Computed values

Crystal  Symmetry  Case  Functional  Result
cubic Mg3TlN  Pm-3m, No. 221  -  DFT-r2SCAN  density of states within about 0.2 eV of the Fermi level 0.265 states/eV per atom; shear modulus (Hill average) 48.90 GPa; Young's modulus (Hill average) 121.4 GPa; elastic constant C11 122.2 GPa; elastic constant C12 56.37 GPa; elastic constant C44 63.75 GPa
HfSnSe2Te2  C2/m  -1% biaxial strain in the (100) plane  HSE12+SOC  density of states within about 0.2 eV of the Fermi level 0.337 states/eV per atom
trigonal Ti3S4Te2  P3m1, No. 156  -  r2SCAN+D3(BJ)  density of states within about 0.2 eV of the Fermi level 0.355 states/eV per atom
tetragonal Ag3Pt4Zn  I4/mmm, No. 139  -  DFT-r2SCAN  density of states within about 0.2 eV of the Fermi level 0.417 states/eV per atom